Relaxed structures from a DFT study of these cases:
- an O vacancy with added NH near the interface of amorphous HfO2 on amorphous In2O3
- an O vacancy near the interface of amorphous HfO2 on amorphous In2O3

They can include metastable forms and reference structures, such as a clean host or a free molecule. Learned potentials proposed many of the starting structures, and made any amorphous part.

A periodic cell (HHf40In52NO157, charge +5, net moment 1 μB), relaxed in r2SCAN:
251
Lattice="11 0 0 0 11 0 0 0 26.2338" pbc="T T T"
O 5.911 9.438 0.064
Hf 5.359 5.538 0.188
O 9.513 7.148 0.278
Hf 7.628 8.058 0.267
O 10.886 4.524 0.409
O 3.675 6.552 0.421
O 0.975 0.79 0.525
In 9.778 0.163 0.734
O 7.679 0.801 0.771
In 1.667 5.67 0.812
O 2.633 3.674 0.908
O 2.737 9.715 1.081
In 5.651 0.322 1.336
In 0.689 2.831 1.313
O 3.726 1.298 1.513
O 6.23 7.215 1.538
In 4.229 8.316 1.499
O 8.596 9.3 1.647
O 9.823 1.976 1.908
In 10.665 8.329 1.883
In 7.846 2.867 2.045
O 5.449 4.607 1.959
O 1.51 7.374 2.112
In 2.073 0.164 2.442
O 6.041 1.956 2.644
In 4.138 3.062 2.654
O 0.943 4.838 2.84
O 5.363 9.936 2.951
O 0.107 10.213 2.971
O 8.08 4.726 3.099
O 1.296 1.989 3.221
In 7.336 9.277 3.283
In 6.17 6.012 3.396
In 10.034 5.352 3.541
O 4.212 7.38 3.461
O 10.034 7.453 3.72
In 2.266 6.478 3.82
In 10.215 1.536 3.952
O 8.175 2.079 4.124
O 3.446 4.515 4.103
O 7.106 7.592 4.338
O 2.565 10.594 4.479
In 6.262 1.06 4.643
O 4.275 2.025 4.632
In 1.549 3.616 4.583
O 10.394 3.526 4.794
In 4.113 9.053 4.831
O 7.729 10.503 4.888
In 0.662 9.604 4.966
In 8.047 3.794 5.332
O 2.14 8.102 5.26
O 6.237 5.108 5.365
O 1.288 5.596 5.541
In 8.832 7.572 5.53
O 10.623 0.498 5.676
O 9.141 5.555 5.658
In 4.667 3.753 5.815
In 3.127 0.895 6.125
O 4.999 10.687 6.064
O 6.602 2.508 6.254
O 1.766 2.585 6.386
O 10.234 8.92 6.41
O 4.509 7.948 6.642
In 8.891 10.593 6.621
In 10.742 4.884 6.829
In 2.567 6.776 6.955
O 7.492 7.937 7.094
O 4.07 5.231 7.229
In 5.909 6.381 7.171
In 0.275 1.653 7.55
O 4.131 2.362 7.474
O 9.768 3.192 7.649
O 1.819 10.966 7.638
In 5.622 9.435 7.812
In 5.977 1.519 7.98
O 7.329 10.847 8.048
O 1.448 5.06 8.131
O 10.037 0.159 8.368
O 1.511 7.77 8.433
In 2.907 3.689 8.534
O 9.77 6.032 8.463
In 0.37 9.466 8.524
O 7.149 5.212 8.609
O 4.667 0.003 9.027
In 8.143 7.302 9.013
O 5.906 7.77 9.064
O 1.48 2.219 9.382
In 8.986 4.066 9.409
In 2.662 0.423 9.626
In 0.561 6.259 9.552
O 9.586 8.842 9.602
O 6.474 2.354 9.791
In 8.593 10.913 9.958
O 3.994 4.318 10.143
In 6.023 4.418 10.198
O 1.333 10.034 10.436
O 9.401 1.923 10.645
O 10.661 4.633 10.594
O 6.66 10.068 10.894
In 5.505 0.847 10.973
O 7.901 7.391 11.136
In 5.673 8.043 11.113
In 0.397 2.752 11.155
O 7.894 4.336 11.296
O 3.584 7.46 11.253
O 3.53 1.162 11.437
O 0.582 7.132 11.427
O 5.737 5.926 11.708
In 9.741 8.271 11.694
In 2.029 8.658 11.826
In 3.668 5.448 11.933
O 9.07 10.279 11.974
O 1.919 4.247 12.087
In 8.313 2.612 12.406
O 6.749 1.235 12.577
In 0.141 5.415 12.722
In 7.643 5.962 12.687
O 0.949 1.506 12.859
In 2.982 2.423 13.057
O 10.255 3.568 13.054
O 4.554 3.757 13.144
In 7.236 10.284 13.149
O 5.882 8.671 13.18
O 9.512 6.812 13.314
O 0.225 9.047 13.276
In 10.479 10.988 13.271
O 3.179 9.159 13.515
O 9.187 1.47 14.049
O 7.263 3.555 14.222
O 3.889 6.211 14.194
O 6.67 6.112 14.539
O 0.751 6.372 14.577
Hf 4.599 8.155 14.605
O 3.56 1.144 14.735
Hf 0.075 2.563 14.691
O 1.596 3.769 14.65
O 8.719 9.264 14.651
Hf 5.451 4.367 14.779
In 2.245 10.469 14.762
Hf 10.464 7.979 14.994
O 6.794 0.312 15.199
O 0.443 0.442 15.201
Hf 2.348 5.502 15.422
Hf 7.874 2.178 15.59
O 9.69 3.538 15.747
O 1.289 8.7 15.694
O 3.698 3.985 15.935
O 6.18 8.471 15.882
O 3.802 9.752 16.113
O 9.246 6.514 16.215
Hf 4.875 0.634 16.252
O 5.865 2.606 16.269
Hf 7.18 6.853 16.395
Hf 8.024 10.032 16.415
O 9.043 0.807 16.619
O 3.511 7.107 16.554
O 5.691 5.454 16.724
O 10.102 9.395 16.846
O 0.923 2.204 16.92
H 4.242 6.567 16.915
Hf 10.935 0.463 17.281
Hf 9.354 4.731 17.269
Hf 2.654 3.13 17.441
O 1.81 5.113 17.388
Hf 2.288 8.614 17.402
O 8.015 3.204 17.493
O 6.178 10.713 17.579
O 3.584 1.121 17.796
O 7.867 8.36 17.759
Hf 6.246 3.994 17.978
O 1.542 10.41 18.08
O 7.641 5.62 18.22
O 0.694 7.467 18.162
O 4.406 3.437 18.522
O 10.569 4.48 18.786
Hf 9.919 8.553 18.777
O 8.613 10.379 18.752
O 4.174 6.047 19.031
Hf 6.714 9.614 19.104
O 10.587 1.319 19.168
Hf 1.071 5.772 19.3
O 3.248 8.803 19.253
O 2.076 3.585 19.477
Hf 3.105 10.851 19.486
O 5.999 7.844 19.631
N 3.366 6.485 19.725
O 9.165 7.06 19.849
O 6.207 4.322 20.078
Hf 0.197 2.956 20.213
Hf 7.205 6.278 20.242
O 5.024 10.281 20.235
O 10.495 9.703 20.302
Hf 9.107 0.485 20.424
Hf 4.177 3.379 20.498
O 7.275 1.636 20.57
O 3.721 1.467 20.72
O 0.644 7.27 20.711
O 7.384 10.148 20.997
O 0.33 4.834 21.152
O 1.956 10.614 21.176
O 9.569 2.415 21.323
O 8.529 5.008 21.257
Hf 4.706 8.258 21.358
O 5.558 6.498 21.634
Hf 5.809 0.625 21.666
Hf 7.533 3.364 21.786
O 3.263 4.581 21.769
Hf 0.94 8.935 21.781
O 1.123 2.362 21.923
Hf 9.936 6.439 21.859
O 7.906 7.472 21.947
O 5.45 2.698 22.126
O 2.928 7.958 22.198
O 9.416 0.021 22.367
O 10.073 8.438 22.688
O 4.247 10.836 22.701
Hf 2.509 0.992 22.809
Hf 8.149 9.445 22.784
Hf 1.377 4.361 22.991
O 5.854 8.719 23.048
O 6.586 4.707 23.145
O 0.582 6.308 23.251
Hf 10.237 1.672 23.353
O 6.812 0.124 23.461
O 8.231 2.614 23.494
Hf 4.525 4.396 23.499
Hf 6.769 6.669 23.514
O 3.027 2.777 23.697
O 0.855 0.492 23.816
O 9.107 6.153 23.858
O 1.212 8.885 23.873
O 10.813 3.549 23.977
O 4.8 6.349 24.195
Hf 2.698 7.232 24.21
O 2.663 5.168 24.296
Hf 5 10.227 24.544
O 8.182 8.623 24.615
Hf 10.484 7.728 24.73
O 3.166 0.404 24.834
O 9.364 0.958 25.035
O 3.535 8.894 24.983
Hf 7.45 1.687 25.145
In 9.361 4.631 25.285
O 4.987 3.825 25.388
O 5.49 1.076 25.501
O 7.019 6.315 25.534
Hf 1.725 10.128 25.538
O 1.207 7.143 25.623
In 3.558 2.266 25.805
O 10.791 9.441 26.116
O 7.884 3.43 26.161

A periodic cell (HHf40In52NO157, charge +3, net moment 1 μB), relaxed in r2SCAN:
251
Lattice="11 0 0 0 11 0 0 0 26.2338" pbc="T T T"
Hf 7.7 8.085 0.235
Hf 5.534 5.445 0.274
O 9.506 7.124 0.294
O 5.809 9.441 0.253
O 10.951 4.513 0.372
O 3.836 6.409 0.46
O 1.007 0.798 0.572
In 1.755 5.641 0.616
In 9.792 0.197 0.679
O 7.691 0.857 0.756
O 2.68 3.651 0.966
O 2.753 9.667 1.118
In 5.681 0.326 1.391
In 0.716 2.86 1.386
In 4.253 8.249 1.355
O 3.741 1.263 1.577
O 6.42 7.136 1.567
O 8.636 9.339 1.647
O 9.852 1.975 1.923
In 10.72 8.315 1.89
In 7.875 2.86 2.043
O 1.521 7.243 2.048
O 5.545 4.582 2.055
In 2.087 0.143 2.461
O 6.06 1.999 2.645
In 4.163 3.057 2.677
O 0.943 4.738 2.852
O 0.171 10.161 3.041
O 8.147 4.698 3.141
O 5.567 10.179 3.236
O 1.307 1.947 3.285
In 7.462 9.271 3.318
In 6.282 6.025 3.423
O 4.276 7.456 3.366
In 10.095 5.349 3.572
O 10.024 7.452 3.713
In 2.343 6.44 3.755
In 10.234 1.487 3.971
O 8.198 2.019 4.103
O 3.471 4.527 4.119
O 7.117 7.625 4.413
O 2.636 10.579 4.51
In 6.284 0.975 4.605
O 4.294 2.025 4.647
In 1.568 3.599 4.608
In 4.208 9.065 4.805
O 10.397 3.481 4.857
O 7.859 10.47 4.949
In 0.743 9.587 5.013
O 2.217 8.06 5.209
In 8.095 3.749 5.31
O 6.287 5.097 5.381
O 1.279 5.599 5.507
In 8.879 7.571 5.566
O 10.689 0.482 5.712
O 9.163 5.548 5.663
In 4.725 3.735 5.817
In 3.172 0.891 6.144
O 5.055 10.709 6.139
O 6.639 2.472 6.227
O 1.812 2.592 6.421
O 10.314 8.889 6.453
O 4.559 7.947 6.62
In 8.959 10.569 6.672
In 10.757 4.856 6.827
In 2.589 6.755 6.914
O 7.537 7.933 7.13
O 4.097 5.227 7.212
In 5.943 6.377 7.167
O 4.178 2.361 7.487
In 0.311 1.639 7.559
O 1.86 10.947 7.643
O 9.792 3.165 7.668
In 5.655 9.419 7.834
In 6.015 1.486 7.956
O 1.471 5.041 8.109
O 7.378 10.828 8.093
O 10.09 0.142 8.406
O 1.552 7.739 8.419
In 2.932 3.676 8.526
O 9.793 6.018 8.462
In 0.408 9.434 8.539
O 7.17 5.205 8.611
In 8.164 7.275 9.04
O 4.693 10.992 9.041
O 5.915 7.749 9.076
O 1.505 2.204 9.385
In 9 4.043 9.411
In 0.593 6.229 9.544
In 2.688 0.41 9.633
O 9.61 8.821 9.613
O 6.49 2.349 9.77
In 8.613 10.904 9.974
O 4.011 4.326 10.132
In 6.038 4.411 10.196
O 1.371 10.006 10.429
O 9.408 1.917 10.636
O 10.678 4.608 10.579
O 6.652 10.05 10.913
In 5.522 0.848 10.966
In 5.679 8.031 11.13
In 0.408 2.731 11.157
O 3.59 7.437 11.241
O 7.907 7.371 11.157
O 7.908 4.336 11.288
O 3.547 1.177 11.428
O 0.59 7.102 11.416
O 5.75 5.912 11.716
In 9.745 8.255 11.702
In 2.03 8.626 11.833
In 3.683 5.438 11.945
O 1.93 4.241 12.044
O 9.061 10.273 11.975
In 8.327 2.615 12.399
O 6.762 1.24 12.567
In 0.165 5.4 12.728
In 7.642 5.934 12.725
O 0.953 1.472 12.849
O 10.273 3.557 13.039
In 2.982 2.433 13.053
O 4.554 3.763 13.152
O 5.875 8.662 13.193
O 0.205 9.018 13.232
In 7.226 10.279 13.158
O 9.518 6.788 13.316
In 10.456 10.959 13.304
O 3.181 9.142 13.496
O 9.188 1.474 14.035
O 7.288 3.601 14.189
O 3.881 6.203 14.218
O 1.62 3.752 14.583
O 6.653 6.133 14.563
O 0.75 6.358 14.589
Hf 4.599 8.142 14.63
O 8.738 9.276 14.644
O 3.583 1.129 14.683
Hf 0.092 2.554 14.692
In 2.245 10.491 14.706
Hf 5.452 4.371 14.799
Hf 10.434 7.953 14.996
O 6.788 0.289 15.174
O 0.434 0.447 15.188
Hf 2.34 5.464 15.453
Hf 7.864 2.186 15.559
O 1.243 8.749 15.611
O 9.698 3.523 15.736
O 6.173 8.475 15.894
O 3.695 3.971 15.964
O 3.787 9.732 16.053
Hf 4.875 0.616 16.223
O 5.863 2.592 16.177
O 9.222 6.506 16.195
Hf 8.02 10.036 16.432
Hf 7.157 6.853 16.45
O 9.007 0.824 16.609
O 3.436 7.103 16.594
O 5.691 5.422 16.729
O 0.95 2.208 16.876
O 10.088 9.444 16.867
H 4.077 6.613 17.139
Hf 10.902 0.51 17.292
Hf 9.349 4.72 17.266
Hf 2.195 8.651 17.334
O 1.747 5.053 17.366
Hf 2.673 3.108 17.495
O 7.984 3.206 17.453
O 6.169 10.711 17.578
O 3.505 1.032 17.703
O 7.907 8.377 17.737
Hf 6.223 3.974 17.99
O 0.629 7.495 18.069
O 1.441 10.426 18.088
O 7.661 5.611 18.224
O 4.533 3.089 18.502
O 10.563 4.451 18.764
Hf 9.909 8.602 18.812
O 8.553 10.396 18.773
O 10.505 1.376 19.149
O 3.18 8.915 19.108
Hf 6.667 9.593 19.116
O 4.001 5.406 19.299
Hf 1.07 5.875 19.284
O 5.92 7.754 19.29
O 2.087 3.391 19.48
Hf 3.065 10.95 19.46
N 3.128 6.313 19.69
O 9.046 7.164 19.878
O 6.247 4.306 20.078
Hf 0.167 2.999 20.203
Hf 7.152 6.306 20.216
O 4.929 10.225 20.19
O 10.442 9.813 20.313
Hf 9.033 0.522 20.447
Hf 4.171 3.487 20.447
O 7.224 1.65 20.591
O 0.495 7.405 20.599
Hf 4.211 7.924 20.632
O 3.766 1.483 20.707
O 7.298 10.142 21.029
O 0.319 4.898 21.116
O 1.902 10.695 21.158
O 9.531 2.45 21.323
O 8.484 5.058 21.274
O 5.502 6.659 21.48
Hf 5.706 0.63 21.627
Hf 7.467 3.398 21.784
Hf 0.846 9.036 21.756
O 3.197 4.534 21.866
Hf 9.887 6.496 21.853
O 1.079 2.406 21.956
O 7.835 7.501 22
O 2.807 8.06 22.047
O 5.39 2.725 22.122
O 9.34 0.079 22.396
O 10.016 8.475 22.659
Hf 2.47 1.012 22.835
O 4.223 10.868 22.765
Hf 8.068 9.482 22.883
Hf 1.347 4.403 22.98
O 6.451 4.738 23.094
O 0.68 6.42 23.134
Hf 10.214 1.733 23.325
Hf 6.502 6.745 23.388
O 6.773 0.261 23.468
O 8.202 2.726 23.519
Hf 4.439 4.34 23.538
O 6.132 8.789 23.563
O 0.81 0.545 23.823
O 2.985 2.759 23.785
O 1.161 8.982 23.839
O 10.761 3.622 23.945
O 9.238 6.229 23.899
O 4.571 6.38 23.927
Hf 2.62 7.254 24.025
O 2.531 5.167 24.417
Hf 5.01 10.23 24.561
Hf 10.462 7.826 24.712
O 8.541 8.94 24.797
O 3.125 0.395 24.882
O 9.351 1.086 25.049
O 3.511 8.856 24.951
Hf 7.415 1.75 25.125
In 9.385 4.67 25.286
O 4.986 3.827 25.434
O 6.904 6.488 25.393
O 5.48 1.076 25.557
O 1.242 7.247 25.586
Hf 1.756 10.08 25.569
In 3.544 2.224 25.856
O 7.816 3.561 26.183
O 10.852 9.453 26.226

A periodic cell (HHf40In52NO157, charge +4), relaxed in r2SCAN:
251
Lattice="11 0 0 0 11 0 0 0 26.2338" pbc="T T T"
Hf 5.442 5.495 0.23
O 5.819 9.448 0.223
O 9.505 7.121 0.308
Hf 7.692 8.076 0.261
O 10.923 4.5 0.373
O 3.746 6.46 0.445
O 0.998 0.792 0.549
In 9.782 0.183 0.689
In 1.693 5.653 0.736
O 7.687 0.834 0.751
O 2.662 3.657 0.938
O 2.754 9.696 1.109
In 5.673 0.336 1.379
In 0.707 2.838 1.35
In 4.24 8.271 1.389
O 3.736 1.278 1.555
O 6.338 7.176 1.554
O 8.63 9.332 1.659
O 9.844 1.968 1.91
In 10.705 8.339 1.909
In 7.875 2.872 2.035
O 5.497 4.619 2.006
O 1.521 7.316 2.09
In 2.087 0.158 2.463
O 6.054 2.02 2.624
In 4.155 3.075 2.659
O 0.947 4.79 2.827
O 0.153 10.197 3.037
O 8.126 4.718 3.118
O 5.544 10.187 3.213
O 1.304 1.972 3.258
In 7.439 9.293 3.327
In 6.253 6.032 3.404
O 4.258 7.471 3.393
In 10.078 5.358 3.562
O 10.03 7.459 3.725
In 2.329 6.476 3.791
In 10.228 1.501 3.962
O 8.191 2.042 4.094
O 3.462 4.542 4.107
O 7.123 7.621 4.387
O 2.62 10.597 4.504
In 6.27 1 4.596
O 4.285 2.037 4.631
In 1.564 3.617 4.591
O 10.399 3.503 4.821
In 4.188 9.084 4.823
O 7.834 10.497 4.947
In 0.726 9.61 5.016
O 2.2 8.089 5.241
In 8.075 3.767 5.302
O 6.271 5.109 5.365
O 1.279 5.609 5.512
In 8.872 7.575 5.562
O 10.675 0.5 5.707
O 9.154 5.55 5.661
In 4.71 3.748 5.808
In 3.161 0.908 6.139
O 5.039 10.719 6.132
O 6.627 2.486 6.221
O 1.799 2.606 6.408
O 10.295 8.906 6.45
O 4.551 7.956 6.628
In 8.945 10.586 6.668
In 10.754 4.867 6.823
In 2.586 6.772 6.934
O 7.526 7.937 7.119
O 4.091 5.236 7.212
In 5.936 6.384 7.161
O 4.168 2.372 7.478
In 0.306 1.65 7.556
O 1.849 10.961 7.641
O 9.79 3.178 7.664
In 5.645 9.432 7.834
In 6.007 1.5 7.952
O 1.466 5.057 8.112
O 7.365 10.838 8.09
O 10.079 0.157 8.402
O 1.546 7.758 8.434
In 2.925 3.687 8.52
O 9.786 6.025 8.463
In 0.398 9.45 8.537
O 7.165 5.211 8.61
O 4.685 0.005 9.041
In 8.158 7.287 9.03
O 5.914 7.759 9.072
O 1.502 2.216 9.384
In 8.995 4.054 9.41
In 0.582 6.243 9.543
In 2.681 0.419 9.633
O 9.602 8.833 9.61
O 6.489 2.354 9.769
In 8.606 10.912 9.972
O 4.004 4.322 10.133
In 6.033 4.414 10.191
O 1.357 10.023 10.437
O 9.408 1.92 10.648
O 10.675 4.617 10.586
O 6.649 10.058 10.914
In 5.517 0.856 10.963
O 7.905 7.383 11.148
In 5.675 8.038 11.122
In 0.407 2.735 11.155
O 7.903 4.336 11.295
O 3.588 7.447 11.251
O 3.541 1.169 11.438
O 0.586 7.115 11.418
O 5.744 5.918 11.708
In 9.744 8.265 11.696
In 2.029 8.639 11.829
In 3.677 5.438 11.935
O 9.06 10.276 11.98
O 1.926 4.239 12.067
In 8.322 2.614 12.408
O 6.755 1.242 12.572
In 0.149 5.402 12.712
In 7.638 5.951 12.704
O 0.95 1.482 12.856
In 2.982 2.425 13.058
O 10.264 3.558 13.052
O 4.556 3.755 13.148
O 5.882 8.658 13.191
O 0.209 9.028 13.248
In 7.222 10.283 13.151
O 9.513 6.797 13.312
In 10.465 10.97 13.289
O 3.18 9.147 13.507
O 9.185 1.468 14.049
O 7.275 3.572 14.216
O 3.885 6.197 14.198
O 1.616 3.738 14.614
O 6.661 6.12 14.553
O 0.746 6.352 14.572
Hf 4.598 8.137 14.614
O 3.578 1.131 14.713
Hf 0.079 2.553 14.695
O 8.728 9.261 14.652
In 2.245 10.483 14.727
Hf 5.452 4.365 14.789
Hf 10.437 7.95 14.985
O 6.79 0.295 15.193
O 0.438 0.44 15.198
Hf 2.339 5.47 15.422
Hf 7.866 2.179 15.584
O 1.255 8.712 15.633
O 9.694 3.522 15.754
O 6.163 8.464 15.896
O 3.698 3.976 15.955
O 3.779 9.736 16.091
Hf 4.875 0.621 16.244
O 5.86 2.589 16.235
O 9.23 6.502 16.204
Hf 7.163 6.849 16.43
Hf 8.031 10.03 16.423
O 9.027 0.814 16.622
O 3.465 7.098 16.552
O 5.691 5.428 16.722
O 0.943 2.195 16.909
O 10.105 9.421 16.866
H 4.158 6.586 17.008
Hf 10.917 0.477 17.293
Hf 9.349 4.723 17.276
Hf 2.228 8.621 17.335
O 1.757 5.076 17.356
Hf 2.655 3.132 17.47
O 7.992 3.202 17.483
O 6.173 10.707 17.59
O 7.904 8.369 17.735
O 3.542 1.061 17.76
Hf 6.226 3.983 17.989
O 0.665 7.458 18.107
O 1.494 10.398 18.086
O 7.645 5.608 18.229
O 4.461 3.234 18.524
O 10.571 4.464 18.776
Hf 9.926 8.567 18.804
O 8.588 10.379 18.77
O 4.066 5.763 18.977
Hf 6.704 9.587 19.105
O 10.55 1.337 19.164
O 3.18 8.796 19.18
Hf 1.097 5.816 19.301
O 5.948 7.776 19.369
O 2.089 3.541 19.48
Hf 3.072 10.886 19.459
N 3.308 6.39 19.702
O 9.07 7.133 19.872
O 6.177 4.326 20.089
Hf 0.173 2.978 20.202
Hf 7.151 6.303 20.233
O 4.94 10.186 20.216
O 10.469 9.763 20.311
Hf 9.061 0.497 20.442
Hf 4.167 3.387 20.491
O 7.236 1.633 20.574
O 0.543 7.339 20.636
O 3.732 1.447 20.699
Hf 4.326 8.07 20.814
O 7.318 10.131 21.022
O 0.321 4.869 21.128
O 1.933 10.632 21.162
O 9.544 2.431 21.314
O 8.489 5.027 21.253
O 5.504 6.646 21.529
Hf 5.756 0.591 21.656
Hf 7.479 3.376 21.777
O 3.236 4.573 21.799
Hf 0.863 8.981 21.775
O 1.11 2.379 21.919
Hf 9.892 6.463 21.856
O 7.853 7.48 21.984
O 5.401 2.675 22.117
O 2.82 7.995 22.114
O 9.357 0.049 22.386
O 10.026 8.447 22.666
O 4.235 10.833 22.745
Hf 2.485 0.983 22.825
Hf 8.085 9.454 22.874
Hf 1.352 4.377 22.973
O 6.465 4.719 23.073
O 0.63 6.368 23.181
Hf 10.215 1.7 23.331
Hf 6.581 6.71 23.432
O 6.791 0.223 23.457
O 8.206 2.693 23.501
Hf 4.453 4.351 23.529
O 6.101 8.76 23.484
O 2.996 2.758 23.729
O 0.819 0.516 23.807
O 10.777 3.588 23.937
O 9.164 6.204 23.886
O 1.165 8.937 23.866
O 4.647 6.353 24.045
Hf 2.635 7.226 24.106
O 2.575 5.148 24.355
Hf 5.015 10.2 24.565
Hf 10.458 7.79 24.729
O 8.495 8.884 24.783
O 3.132 0.397 24.857
O 9.354 1.047 25.038
O 3.511 8.859 24.969
Hf 7.42 1.734 25.133
In 9.379 4.648 25.273
O 4.987 3.82 25.416
O 6.933 6.452 25.435
O 5.483 1.068 25.529
O 1.216 7.183 25.608
Hf 1.745 10.098 25.566
In 3.551 2.23 25.835
O 7.844 3.511 26.165
O 10.843 9.442 26.211

A periodic cell (HHf40In52NO157, charge +6), relaxed in r2SCAN:
251
Lattice="11 0 0 0 11 0 0 0 26.2338" pbc="T T T"
O 5.936 9.459 0.089
Hf 5.41 5.532 0.215
O 9.549 7.149 0.262
Hf 7.67 8.1 0.271
O 10.971 4.548 0.364
O 1.039 0.802 0.514
O 3.743 6.528 0.518
In 9.812 0.203 0.709
O 7.701 0.833 0.778
In 1.724 5.701 0.761
O 2.674 3.678 0.946
O 2.788 9.703 1.112
In 5.68 0.333 1.37
In 0.726 2.874 1.355
O 3.746 1.285 1.546
In 4.299 8.316 1.528
O 6.301 7.243 1.567
O 8.64 9.317 1.653
O 9.863 1.998 1.897
In 10.69 8.338 1.904
O 5.524 4.602 1.982
In 7.875 2.884 2.059
O 1.513 7.351 2.115
In 2.101 0.167 2.461
O 6.069 1.97 2.657
In 4.172 3.075 2.654
O 0.961 4.803 2.832
O 5.405 9.932 2.966
O 0.144 10.216 2.983
O 8.135 4.733 3.11
O 1.314 1.976 3.246
In 7.378 9.26 3.292
In 6.223 6.015 3.407
O 4.253 7.372 3.473
In 10.086 5.357 3.566
O 10.051 7.461 3.73
In 2.309 6.459 3.804
In 10.243 1.522 3.951
O 8.213 2.073 4.111
O 3.475 4.515 4.104
O 7.13 7.595 4.371
O 2.6 10.583 4.487
In 6.295 1.049 4.638
O 4.298 2.019 4.627
In 1.586 3.604 4.593
O 10.428 3.511 4.823
In 4.145 9.044 4.832
O 7.78 10.505 4.877
In 0.702 9.593 4.976
In 8.087 3.784 5.327
O 2.171 8.085 5.25
O 6.276 5.095 5.362
O 1.307 5.589 5.524
In 8.871 7.566 5.541
O 10.66 0.487 5.678
O 9.173 5.549 5.666
In 4.71 3.739 5.805
In 3.166 0.883 6.122
O 5.043 10.68 6.05
O 6.641 2.499 6.24
O 1.805 2.585 6.411
O 10.278 8.907 6.427
O 4.537 7.939 6.635
In 8.929 10.581 6.616
In 10.775 4.847 6.813
In 2.593 6.76 6.939
In 5.933 6.371 7.14
O 7.52 7.938 7.091
O 4.094 5.216 7.21
In 0.304 1.621 7.542
O 4.179 2.337 7.457
O 1.85 10.927 7.623
O 9.796 3.164 7.654
In 5.666 9.422 7.786
In 6.019 1.493 7.955
O 7.366 10.83 8.025
O 1.472 5.038 8.117
O 10.073 0.132 8.374
O 1.559 7.747 8.443
In 2.915 3.644 8.481
O 9.801 6.014 8.451
In 0.399 9.433 8.514
O 7.179 5.198 8.577
In 8.173 7.277 8.986
O 5.921 7.744 9.033
O 4.702 10.978 9.003
O 1.517 2.167 9.366
In 9.006 4.071 9.375
In 0.589 6.234 9.534
In 2.695 0.36 9.605
O 9.61 8.819 9.595
O 6.524 2.33 9.765
In 8.617 10.887 9.951
O 4.023 4.26 10.089
In 6.051 4.384 10.149
O 1.367 9.981 10.453
O 10.686 4.593 10.571
O 9.445 1.848 10.67
O 6.721 10.088 10.842
In 5.54 0.839 10.942
In 0.419 2.697 11.114
O 7.923 7.333 11.108
In 5.739 8.027 11.054
O 7.922 4.303 11.261
O 3.557 1.064 11.423
O 0.601 7.087 11.424
O 3.653 7.44 11.371
O 5.75 5.879 11.671
In 9.749 8.24 11.658
In 3.683 5.359 11.864
In 2.05 8.609 11.856
O 1.94 4.163 12.028
O 9.072 10.238 12.009
In 8.348 2.593 12.38
O 6.755 1.264 12.575
In 0.16 5.349 12.664
In 7.629 5.895 12.673
O 0.968 1.474 12.851
In 3 2.359 12.996
O 10.258 3.529 13.039
O 4.612 3.629 13.086
O 5.969 8.697 13.072
In 7.258 10.331 13.16
In 10.517 10.976 13.24
O 9.486 6.769 13.285
O 0.202 9.007 13.254
O 3.184 8.973 13.645
O 9.196 1.444 14.068
O 3.859 5.975 14.082
O 7.301 3.688 14.224
Hf 4.754 7.853 14.366
O 0.726 6.343 14.508
O 6.484 6.26 14.452
O 3.609 1.063 14.645
O 1.591 3.75 14.583
Hf 0.086 2.541 14.691
Hf 5.386 4.353 14.73
In 2.278 10.424 14.738
O 8.659 9.194 14.767
Hf 10.364 7.876 14.904
O 0.47 0.411 15.203
O 6.822 0.354 15.19
Hf 2.304 5.475 15.373
Hf 7.875 2.238 15.555
O 9.703 3.555 15.734
O 1.124 8.691 15.7
O 3.664 3.976 15.927
O 5.926 8.421 15.885
O 9.166 6.521 16.145
Hf 4.838 0.687 16.24
O 5.849 2.639 16.213
O 3.416 7.172 16.306
Hf 7.113 6.919 16.384
O 3.565 9.949 16.419
Hf 8.029 10.14 16.468
O 9.05 0.903 16.706
O 5.665 5.486 16.67
H 4.129 6.755 16.821
O 0.934 2.237 16.877
O 10.044 9.579 17.029
Hf 9.321 4.754 17.24
Hf 10.964 0.489 17.284
Hf 2.205 8.658 17.267
O 1.753 5.178 17.363
Hf 2.619 3.213 17.467
O 7.978 3.254 17.459
O 6.151 10.764 17.522
O 7.773 8.434 17.726
O 3.521 1.272 17.765
Hf 6.212 4.055 17.944
O 0.498 7.523 18.134
O 7.605 5.683 18.194
O 1.524 10.344 18.247
O 4.414 3.466 18.507
O 10.527 4.474 18.76
Hf 9.839 8.626 18.847
O 3.285 7.656 18.966
O 8.388 10.379 18.98
Hf 6.504 9.612 19.08
O 10.634 1.365 19.177
Hf 0.927 5.905 19.265
N 3.107 6.463 19.373
Hf 3.021 0.179 19.46
O 2.086 3.55 19.5
O 4.101 5.803 19.597
O 5.979 7.815 19.659
O 4.51 9.995 19.83
O 9.173 7.042 19.864
O 6.25 4.331 20.08
Hf 0.206 3.045 20.235
Hf 7.201 6.3 20.245
O 10.45 9.796 20.334
Hf 9.152 0.582 20.392
Hf 4.177 3.589 20.495
O 7.256 1.556 20.644
O 3.803 1.575 20.742
O 0.65 7.38 20.722
O 0.302 4.915 21.146
O 6.699 9.965 21.154
O 1.917 10.709 21.152
O 9.546 2.494 21.305
O 8.49 5.079 21.359
Hf 4.913 8.428 21.547
O 5.621 6.561 21.72
Hf 5.717 0.754 21.759
Hf 7.518 3.397 21.802
Hf 0.935 9.031 21.802
O 1.115 2.415 21.948
O 3.21 4.591 21.893
Hf 9.933 6.511 21.893
O 7.916 7.558 21.968
O 3.04 8.031 22.139
O 5.423 2.799 22.154
O 9.23 0.077 22.32
O 4.24 10.658 22.616
O 10.08 8.518 22.701
Hf 2.461 0.988 22.833
Hf 8.058 9.475 22.833
Hf 1.358 4.401 23.032
O 6.583 4.664 23.226
Hf 10.183 1.718 23.349
O 0.598 6.364 23.261
O 5.951 8.667 23.342
O 6.721 0.217 23.498
O 8.191 2.595 23.482
Hf 6.814 6.609 23.527
Hf 4.502 4.372 23.58
O 0.789 0.495 23.75
O 3.001 2.753 23.77
O 1.271 8.932 23.845
O 9.11 6.224 23.871
O 10.746 3.586 23.961
Hf 2.726 7.249 24.148
O 4.802 6.311 24.233
O 2.617 5.181 24.385
Hf 5.009 10.22 24.597
Hf 10.508 7.811 24.735
O 8.333 8.79 24.681
O 3.161 0.363 24.784
O 9.343 0.999 25.032
O 3.564 8.858 25.017
Hf 7.426 1.744 25.181
In 9.38 4.727 25.345
O 4.99 3.804 25.453
O 7.053 6.361 25.55
O 5.468 1.084 25.551
O 1.274 7.255 25.618
Hf 1.775 10.076 25.599
In 3.531 2.232 25.846
O 10.827 9.469 26.136
O 7.9 3.488 26.172
